Calculated properties

r2SCAN meta-GGA predicts that tetragonal Sr2Nb5O9 in P4/mmm has a N_4d(E_F) of Sr in states/(eV·Sr atom) of 0.019, a N_4d(E_F) of Nb in states/(eV·Nb atom) of 0.39 and a N_2p(E_F) of O in states/(eV·O atom) of 0.029. r2SCAN meta-GGA predicts that orthorhombic TaIrB3 in Cmcm has a N_5d(E_F) of Ta in states/(eV·Ta atom) of 0.50, a N_5d(E_F) of Ir in states/(eV·Ir atom) of 0.36 and a N_2p(E_F) of B in states/(eV·B atom) of 0.088. r2SCAN meta-GGA gives cubic ThPt4Ge12 in Im-3 a N_6d(E_F) of Th in states/(eV·Th atom) of 0.30, a N_5f(E_F) of Th in states/(eV·Th atom) of 0.41, a N_5d(E_F) of Pt in states/(eV·Pt atom) of 0.12, a N_4s(E_F) of Ge in states/(eV·Ge atom) of 0.029 and a N_4p(E_F) of Ge in states/(eV·Ge atom) of 0.43. r2SCAN meta-GGA predicts that Zr4TiSiSb2 in I4/mcm has a N_4d(E_F) of Zr in states/(eV·Zr atom) of 0.85, a N_3d(E_F) of Ti in states/(eV·Ti atom) of 1.33, a N_3p(E_F) of Si in states/(eV·Si atom) of 0.075, a N_5s(E_F) of Sb in states/(eV·Sb atom) of 0.011 and a N_5p(E_F) of Sb in states/(eV·Sb atom) of 0.079. r2SCAN meta-GGA predicts that monoclinic Y2Ru2Zn2C in C2/m has a N_4d(E_F) of Y in states/(eV·Y atom) of 0.56, a N_4d(E_F) of Ru in states/(eV·Ru atom) of 0.65, a N_3d(E_F) of Zn in states/(eV·Zn atom) of 0.014 and a N_2p(E_F) of C in states/(eV·C atom) of 0.18. r2SCAN meta-GGA predicts that monoclinic Y2MoCoSi2C in Cm has a N_4d(E_F) of Y in states/(eV·Y atom) of 0.71, a N_4d(E_F) of Mo in states/(eV·Mo atom) of 1.07, a N_3d(E_F) of Co in states/(eV·Co atom) of 0.92, a N_3p(E_F) of Si in states/(eV·Si atom) of 0.20 and a N_2p(E_F) of C in states/(eV·C atom) of 0.18. r2SCAN meta-GGA predicts that monoclinic ScZr2TiN4 in P2/m has a N_3d(E_F) of Sc in states/(eV·Sc atom) of 0.28, a N_4d(E_F) of Zr in states/(eV·Zr atom) of 0.50, a N_3d(E_F) of Ti in states/(eV·Ti atom) of 1.02 and a N_2p(E_F) of N in states/(eV·N atom) of 0.10. r2SCAN meta-GGA predicts that rhombohedral Zr3Fe8Ir in R3m has a N_4d(E_F) of Zr in states/(eV·Zr atom) of 0.65, a N_3d(E_F) of Fe in states/(eV·Fe atom) of 0.59 and a N_5d(E_F) of Ir in states/(eV·Ir atom) of 0.69. r2SCAN meta-GGA gives LuCoGe in Pnma a N_5d(E_F) of Lu in states/(eV·Lu atom) of 0.31, a N_4f(E_F) of Lu in states/(eV·Lu atom) of 0.003, a N_3d(E_F) of Co in states/(eV·Co atom) of 0.51, a N_4s(E_F) of Ge in states/(eV·Ge atom) of 0.014 and a N_4p(E_F) of Ge in states/(eV·Ge atom) of 0.18. r2SCAN meta-GGA predicts that orthorhombic MgNiIn4 in Cmcm has a N_3d(E_F) of Ni in states/(eV·Ni atom) of 0.34, a N_5s(E_F) of In in states/(eV·In atom) of 0.073 and a N_5p(E_F) of In in states/(eV·In atom) of 0.30. r2SCAN meta-GGA gives Nb2WCo9 in P4/mmm a N_4d(E_F) of Nb in states/(eV·Nb atom) of 0.099, a N_5d(E_F) of W in states/(eV·W atom) of 0.10 and a N_3d(E_F) of Co in states/(eV·Co atom) of 0.51. r2SCAN meta-GGA predicts that tetragonal Pd5Au2Sn in I4/mmm has a N_4d(E_F) of Pd in states/(eV·Pd atom) of 0.14, a N_5d(E_F) of Au in states/(eV·Au atom) of 0.073, a N_5s(E_F) of Sn in states/(eV·Sn atom) of 0.077 and a N_5p(E_F) of Sn in states/(eV·Sn atom) of 0.17.